First-principles data

Calculations on SiGe4C [P3m1, No. 156] (under uniaxial strain of +2.25% in the [1-100] direction) with GFN1-xTB (tight binding) yield a wavenumber of the lowest-lying optical phonon at the Brillouin zone centre (negative if imaginary) of 48.64 cm⁻¹.
With SevenNet-l3i5 (machine-learned potential), we obtain for WRuAl [P3112] a wavenumber of the lowest-lying optical phonon at the Brillouin zone centre (negative if imaginary) of 52.83 cm⁻¹.
With PBEsol, we obtain for Sn2C3 [I-4m2, No. 119] a wavenumber of the lowest-lying optical phonon at the Brillouin zone centre (negative if imaginary) of -572.7 cm⁻¹.
Calculations on Hf3CO2 [Immm, No. 71] (ε_biax = -2% in the (001) plane) with r²SCAN yield a wavenumber of the lowest-lying optical phonon at the Brillouin zone centre (negative if imaginary) of 106.0 cm⁻¹.
Calculations on Ti4N3 [Cmmm] (-1.5% uniaxial strain along [010]) with PBEsol yield a wavenumber of the lowest-lying optical phonon at the Brillouin zone centre (negative if imaginary) of 227.9 cm⁻¹.
With PET-OMat-S (machine-learned potential), we obtain for SrNiZnAl2 [I4mm, No. 107] a wavenumber of the lowest-lying optical phonon at the Brillouin zone centre (negative if imaginary) of 116.8 cm⁻¹.
Calculations on Ni2Ge [P63/mmc, No. 194] (+2% biaxial (0001) strain at constant perpendicular cell length) with HSE06 yield a wavenumber of the lowest-lying optical phonon at the Brillouin zone centre (negative if imaginary) of 93.03 cm⁻¹.
Calculations on In2Bi2Te5 [P-3m1, No. 164] with rVV10 yield a wavenumber of the lowest-lying optical phonon at the Brillouin zone centre (negative if imaginary) of 25.36 cm⁻¹.
Calculations on ordered NbAs0.125P0.875 [Cmm2, No. 35] (ε_biax = +0.8% in the (010) plane) with PBEsol yield a wavenumber of the lowest-lying optical phonon at the Brillouin zone centre (negative if imaginary) of 89.52 cm⁻¹.
Calculations on ordered Mg0.5Hg0.5Se [P-4m2, No. 115] (ε_biax = +2.4% in the (001) plane) with WC yield a wavenumber of the lowest-lying optical phonon at the Brillouin zone centre (negative if imaginary) of 39.33 cm⁻¹.
With PBEsol, we obtain for kagome FeGe (uniaxial strain ∥ [1-100]: -3.6%, transverse dimensions constant) a wavenumber of the lowest-lying optical phonon at the Brillouin zone centre (negative if imaginary) of 132.2 cm⁻¹.
Calculations on Li2CdI4 [I-42m, No. 121] with PBEsol yield a wavenumber of the lowest-lying optical phonon at the Brillouin zone centre (negative if imaginary) of 36.51 cm⁻¹, an average high-frequency dielectric constant of 3.838, an orientationally averaged refractive index in the long-wavelength limit of 1.959 and a double refraction (ne − no) of 0.006.
Calculations on MoIr7 [Fm-3m, No. 225] with GFN1-xTB (tight binding) yield a wavenumber of the lowest-lying optical phonon at the Brillouin zone centre (negative if imaginary) of 51.12 cm⁻¹.
Calculations on MnRhF6 [R-3] (on the lattice of CoRhF6) with r²SCAN (remark: doubtful: the run may have ended in a false, metastable or unconverged electronic or spin state) yield a wavenumber of the lowest-lying optical phonon at the Brillouin zone centre (negative if imaginary) of -1318 cm⁻¹.
With r²SCAN, we obtain for KSc2BiO6 [R3, No. 146] (at p = 8 GPa) a wavenumber of the lowest-lying optical phonon at the Brillouin zone centre (negative if imaginary) of 139.4 cm⁻¹, an average high-frequency dielectric constant of 4.590 and an orientationally averaged refractive index in the long-wavelength limit of 2.142.
With PBEsol, we obtain for MgHg2Se3 [P63mc, No. 186] a wavenumber of the lowest-lying optical phonon at the Brillouin zone centre (negative if imaginary) of 15.75 cm⁻¹, a Tr(κL)/3 at 300 K of 1.156 W m⁻¹ K⁻¹, a κph(300 K) perpendicular to the c axis of 1.356 W m⁻¹ K⁻¹ and a mean phonon thermal conductivity κph at 300 K, excluding phonon-isotope scattering of 1.168 W m⁻¹ K⁻¹.